[DFT-r2SCAN] scandium nitride [Fm-3m, cubic], decohesion between adjacent (100) planes, both surfaces Sc–N terminated, initial interplanar distance 2.25 Å at the cleavage plane: traction at a rigid opening displacement of 0.15 Å = 14.8 GPa, traction at a rigid opening displacement of 0.3 Å = 20.8 GPa, traction at a rigid opening displacement of 0.45 Å = 22.0 GPa, traction at a rigid opening displacement of 0.6 Å = 20.8 GPa, traction at a rigid opening displacement of 0.8 Å = 17.6 GPa, traction at a rigid opening displacement of 1.05 Å = 13.4 GPa
[DFT-r2SCAN] iridium monosilicide [Pnma, orthorhombic], decohesion between adjacent (001) planes, MnP-type cell with c > a > b, cleaved at a 0.79 Å layer spacing, leaving Si atoms topmost on each face (remark: r2SCAN probably overstates the clean faces' magnetism): traction at a rigid opening displacement of 1.05 Å = 26.5 GPa, traction at a rigid opening displacement of 1.4 Å = 18.4 GPa, traction at a rigid opening displacement of 1.9 Å = 9.66 GPa, traction at a rigid opening displacement of 2.6 Å = 3.51 GPa, traction at a rigid opening displacement of 3.6 Å = 0.91 GPa
[DFT-r2SCAN] VC [Fm-3m], cleavage on the (110) plane, cut between atomic planes 1.47 Å apart, with V and C outermost on both sides (remark: r2SCAN probably overstates the clean faces' magnetism): traction at a rigid opening displacement of 1.05 Å = 37.6 GPa, traction at a rigid opening displacement of 1.4 Å = 24.2 GPa, traction at a rigid opening displacement of 1.9 Å = 13.1 GPa, traction at a rigid opening displacement of 2.6 Å = 5.55 GPa, traction at a rigid opening displacement of 3.6 Å = 1.53 GPa
[DFT-r2SCAN] IrO2 [P42/mnm], cleavage on the (101) plane, rutile-type structure, cut between atomic planes 0.99 Å apart, with O outermost on both sides: traction at a rigid opening displacement of 1.05 Å = 20.0 GPa, traction at a rigid opening displacement of 1.4 Å = 10.0 GPa, traction at a rigid opening displacement of 1.9 Å = 3.88 GPa, traction at a rigid opening displacement of 2.6 Å = 1.15 GPa, traction at a rigid opening displacement of 3.6 Å = 0.16 GPa
[DFT-PBEsol] cobalt [P63/mmc, hexagonal], brittle cleavage on a (0001) plane containing an interstitial fluorine layer, 1 F per 4 primitive in-plane unit cells (planar density 4.78 × 10¹⁴ cm⁻²), electrically neutral cell, fracture plane between layers initially 1.98 Å apart: traction at a rigid opening displacement of 0.25 Å = 11.0 GPa, traction at a rigid opening displacement of 0.45 Å = 13.3 GPa, traction at a rigid opening displacement of 0.51 Å = 13.3 GPa, traction at a rigid opening displacement of 0.65 Å = 13.0 GPa, traction at a rigid opening displacement of 0.9 Å = 11.1 GPa, traction at a rigid opening displacement of 1.4 Å = 6.62 GPa
[DFT-r2SCAN] iridium [Fm-3m, cubic], (111) cleavage through a layer of substitutional Os on Ir sites, 1 Os per 4 primitive in-plane unit cells (planar density 3.91 × 10¹⁴ cm⁻²), electrically neutral cell, fracture plane between layers initially 2.22 Å apart: traction at a rigid opening displacement of 0.25 Å = 38.7 GPa, traction at a rigid opening displacement of 0.45 Å = 44.4 GPa, traction at a rigid opening displacement of 0.65 Å = 40.5 GPa, traction at a rigid opening displacement of 0.9 Å = 31.6 GPa, traction at a rigid opening displacement of 1.4 Å = 15.7 GPa, traction at a rigid opening displacement of 2.2 Å = 4.31 GPa
[DFT-r2SCAN] Cu [Fm-3m], cleavage through a sheet of Bi on Cu sites in the (111) plane, 18.09 Bi per nm² or 1 per primitive cell of the plane, neutral cell, cut between atomic planes 2.06 Å apart (remark: the guests by themselves already part the crystal): traction at a rigid opening displacement of 2.2 Å = 1.71 GPa
[DFT-r2SCAN] VAl3 [I4/mmm], cleavage on the (101) plane, D022 structure, cut between atomic planes 0.85 Å apart, with Al outermost on both sides (remark: r2SCAN probably overstates the clean faces' magnetism): traction at a rigid opening displacement of 1.4 Å = 14.9 GPa, traction at a rigid opening displacement of 1.9 Å = 8.20 GPa, traction at a rigid opening displacement of 2.6 Å = 4.13 GPa, traction at a rigid opening displacement of 3.6 Å = 1.47 GPa
[DFT-r2SCAN] lithium tantalate [R3c, rhombohedral], decohesion between adjacent (11-20) planes, LiNbO3-type structure, corrugated cut with sides interlocking by 0.72 Å, O outermost on both sides: traction at a rigid opening displacement of 1.4 Å = 19.4 GPa, traction at a rigid opening displacement of 1.9 Å = 10.2 GPa, traction at a rigid opening displacement of 2.6 Å = 3.55 GPa, traction at a rigid opening displacement of 3.6 Å = 0.87 GPa
[DFT-r2SCAN] rhodium [Fm-3m, cubic], (111) cleavage through a layer of substitutional Sb on Rh sites, 1 Sb per 4 primitive in-plane unit cells (planar density 4.0 × 10¹⁴ cm⁻²), electrically neutral cell, fracture plane between layers initially 2.19 Å apart: traction at a rigid opening displacement of 0.25 Å = 24.3 GPa, traction at a rigid opening displacement of 0.45 Å = 28.1 GPa, traction at a rigid opening displacement of 0.65 Å = 26.3 GPa, traction at a rigid opening displacement of 0.9 Å = 21.3 GPa, traction at a rigid opening displacement of 1.4 Å = 11.9 GPa, traction at a rigid opening displacement of 2.2 Å = 3.86 GPa
[DFT-r2SCAN] strontium titanate [Pm-3m, cubic], decohesion between adjacent (111) planes, ideal cubic perovskite, cut sharing one atomic plane between the two sides, terminations O and SrO (remark: in r2SCAN the structure is unstable, or nearly so, even before it's strained; this cut was chosen for its relaxed work, and a flat one may break fewer bonds): traction at a rigid opening displacement of 1.4 Å = 19.9 GPa, traction at a rigid opening displacement of 1.9 Å = 11.0 GPa, traction at a rigid opening displacement of 2.6 Å = 4.48 GPa, traction at a rigid opening displacement of 3.6 Å = 1.26 GPa
[DFT-r2SCAN] CoSi2 [Fm-3m], cleavage through a sheet of S on Si sites in the (111) plane, fluorite-type structure, 2.05 S per nm² or 1 per 4 primitive cells of the plane, neutral cell, cut between atomic planes 1.53 Å apart, with Si outermost on both sides: traction at a rigid opening displacement of 0.25 Å = 24.2 GPa, traction at a rigid opening displacement of 0.4 Å = 26.5 GPa, traction at a rigid opening displacement of 0.45 Å = 26.5 GPa, traction at a rigid opening displacement of 0.65 Å = 24.0 GPa, traction at a rigid opening displacement of 0.9 Å = 18.1 GPa, traction at a rigid opening displacement of 1.4 Å = 5.96 GPa
[DFT-r2SCAN] barium stannate [Pm-3m, cubic], decohesion between adjacent (110) planes, cubic perovskite, a cut that splits one atomic plane's atoms between the two sides, O outermost on both sides (remark: this cut was chosen for its relaxed work, and a flat one may break fewer bonds): traction at a rigid opening displacement of 1.05 Å = 19.8 GPa, traction at a rigid opening displacement of 1.4 Å = 14.3 GPa, traction at a rigid opening displacement of 1.9 Å = 8.11 GPa, traction at a rigid opening displacement of 2.6 Å = 3.43 GPa, traction at a rigid opening displacement of 3.6 Å = 1.02 GPa
[DFT-r2SCAN] lead telluride [Fm-3m, cubic], decohesion between adjacent (111) planes, complementary Te- and Pb-terminated surfaces, initial interplanar distance 1.89 Å at the cleavage plane: traction at a rigid opening displacement of 0.15 Å = 3.16 GPa, traction at a rigid opening displacement of 0.3 Å = 5.65 GPa, traction at a rigid opening displacement of 0.45 Å = 7.54 GPa, traction at a rigid opening displacement of 0.6 Å = 8.83 GPa, traction at a rigid opening displacement of 0.8 Å = 9.77 GPa, traction at a rigid opening displacement of 0.97 Å = 9.99 GPa